First-principles data

## Ca2Pt2In3Sn (Cm, No. 8)
r2SCAN meta-GGA results
formation energy per atom: -0.82 eV/atom

## InBNP (Cm, No. 8)
vdW-DF2 results
remark: doubtful: it includes the strain energy of another functional's geometry
formation energy per atom: 0.22 eV/atom

## NbV5W4 (P4/mmm, No. 123)
MACE-MPA-0 (machine-learned potential) results
formation energy per atom: -0.05 eV/atom

## BaPdGe2 (R-3m, No. 166)
DFT (PBEsol) results
formation energy per atom: -0.68 eV/atom

## Ca2Ti2S3O3 (Fmm2, No. 42)
MACE-MPA-0 (machine-learned potential) results
formation energy per atom: -2.40 eV/atom

## LaPdNiSb2 (P4/nmm, No. 129)
DFT-LDA results
remark: doubtful: it includes the strain energy of another functional's geometry
formation energy per atom: -0.84 eV/atom

## EuOBr (P4/nmm, No. 129)
DFT (PBEsol) results
formation energy per atom: -2.60 eV/atom

## MnBe3Se4 (P-43m, No. 215)
r2SCAN meta-GGA results
remark: not the ground state
formation energy per atom: -0.88 eV/atom